Computed values

r2SCAN predicts that F4 Mg1 Zn1 [#109] has a highest Γ-point phonon frequency of the simulation cell of 524.5 cm⁻¹ and a mixing enthalpy with respect to P42/mnm MgF₂ and P42/mnm ZnF₂ of 1.562 meV per atom.
SevenNet-l3i5 (machine-learned potential) predicts that a freestanding sheet of Ge4 S1 Se3 has a highest Γ-point phonon frequency of the simulation cell of 258.9 cm⁻¹ and an alloy formation energy referenced to the corresponding GeSe and GeS sheets of 0.725 meV per atom.
rVV10 gives AlInGa4N6 [Cmm2] a highest Γ-point phonon frequency of the simulation cell of 732.1 cm⁻¹.
MACE-MPA-0+D3(BJ) (machine-learned potential) predicts that Hf1 O8 Pb1 Si1 Zr1 [#119] has a highest Γ-point phonon frequency of the simulation cell of 906.7 cm⁻¹.
GFN1-xTB (tight binding) gives elemental silicon [#63] a highest Γ-point phonon frequency of the simulation cell of 439.6 cm⁻¹.
MACE-MPA-0 (machine-learned potential) gives O9 Pb3 Sn2 Zr1 [#38] a highest Γ-point phonon frequency of the simulation cell of 707.5 cm⁻¹.
SevenNet-l3i5 (machine-learned potential) gives Na2Li2Ba3SrH12 [P-4m2] a highest Γ-point phonon frequency of the simulation cell of 1171 cm⁻¹ and a mixing enthalpy with respect to Fm-3m NaLiBa₂H₆ and Fm-3m NaLiSr₂H₆ of 2.524 meV per atom.
PET-OMAD-S (machine-learned potential) predicts that PbSiGe2 [P-4m2] has a highest Γ-point phonon frequency of the simulation cell of 345.4 cm⁻¹ and a mixing enthalpy with respect to F-43m SiGe and F-43m PbGe of 67.59 meV per atom.
PBEsol predicts that In4Sb3As [P-43m] (remark: doubtful) has a highest Γ-point phonon frequency of the simulation cell of 189.9 cm⁻¹.
r2SCAN+D3(BJ) gives Cd1 Mg2 Te4 Zn1 [#6] a highest Γ-point phonon frequency of the simulation cell of 263.9 cm⁻¹ and a mixing enthalpy with respect to Pm CdZn₃Te₄ and Pm CdMg₃Te₄ of 10.57 meV per atom.
RPBE gives Al2AsP [P-4m2] a highest Γ-point phonon frequency of the simulation cell of 395.5 cm⁻¹ and a mixing enthalpy with respect to F-43m AlP and F-43m AlAs of 8.562 meV per atom.
r2SCAN predicts that Be4SeS3 [P-43m] has a highest Γ-point phonon frequency of the simulation cell of 662.3 cm⁻¹ and a mixing enthalpy with respect to F-43m BeSe and F-43m BeS of 12.31 meV per atom.